crystal  system  theory  remark  potential energy of interaction with the atoms 1.5 Å apart [eV]  potential energy of interaction with the atoms 1.6 Å apart [eV]  potential energy of interaction with the atoms 1.8 Å apart [eV]  potential energy of interaction with the atoms 2 Å apart [eV]
an isolated pair of neutral Ni and Cu atoms  lowest electronic state found, relative to the separate atoms  scalar-relativistic CCSD(T)  not checked against measurements  5.861  2.900  -0.169  -1.440